Calculated properties

GGA-PBEsol gives SrCuAgGeS3Se in P1 an average distance from Cu to its 5 nearest neighbors of 2.492 Å.
GGA-PBEsol predicts that AuCuGe₂La₂Zn₄ in Amm2 has an average distance from Cu to its 5 nearest neighbors of 2.426 Å.